| crystal | space group | theory | resistivity times mean free path, ρλ (along c) [10⁻¹⁶ Ω m²] | Poisson's ratio (Hill average) | longitudinal speed of sound in a polycrystal [km/s] | transverse speed of sound in a polycrystal [km/s] | elastic Debye temperature [K] |
|---|---|---|---|---|---|---|---|
| tetragonal NaZnGe | P4/nmm, no. 129 | DFT (r2SCAN) | 49.00 | 0.271 | 3.849 | 2.158 | 262.9 |